rVV10 predicts that TeAsCl (space group P63mc) (-2.4% uniaxial strain along [1-100]) has a computed energy gap of 0.9 eV. HSE06 gives rhombohedral iron(III) fluoride (space group R3̄c) (remark: not the ground state; doubtful: two programs disagree under PBEsol) a computed energy gap of 3.8 eV. SCAN+rVV10 predicts that GaAlN₂ (gallium aluminum nitride) (space group R3̄m) (ε_[0001] = +2.25%, uniaxial) has a computed energy gap of 2.3 eV. HSE06+D3(BJ) gives In₂Se₂S (space group Cm) a computed energy gap of 1.7 eV. vdW-DF2 gives YHTe₂ (space group P2₁/m) a computed energy gap of 1.0 eV. r²SCAN gives Y₄Bi₃Sb (yttrium bismuth antimonide) (space group Cmmm) a computed energy gap of 0.0 eV. r²SCAN predicts that CdZn₂Se₂Te (space group P3m1) has a computed energy gap of 0.3 eV. revPBE0 gives Ga₂BiPO₈ (space group Cmmm) a computed energy gap of 2.0 eV. SCAN+rVV10 gives MgHg₄Se₅ (magnesium mercury selenide) (space group R3m) (constrained to the MgCd₄Se₅ lattice) a computed energy gap of 0.0 eV. HSE06 predicts that HfSeH₂ (space group R3m) (constrained to the HfSH₂ lattice) has a computed energy gap of 1.0 eV. sX-LDA gives BaTiN2 (space group P4/nmm) a computed energy gap of 1.5 eV. DSH gives NaYAs2O7 (space group C2) (-2% uniaxial strain along [100]) a computed energy gap of 8.2 eV. HSE06 gives In2GaAlN4 (space group P3m1) a computed energy gap of 1.6 eV. PBEsol gives Mg₃ZnO₄ (magnesium zinc oxide) (space group P6̄m2) a computed energy gap of 2.3 eV. HSE06 predicts that ScAlWO₆ (scandium aluminum tungsten oxide) (space group P3̄1c) has a computed energy gap of 4.4 eV. HSE06 predicts that Ga₈P₄As₃Sb (space group P3m1) has a computed energy gap of 0.4 eV.